[BEEF-vdW] ZnHg3Se4 (space group P-43m): enthalpy of mixing ΔH_mix from the F-43m end members ZnSe and HgSe = 11.51 meV/atom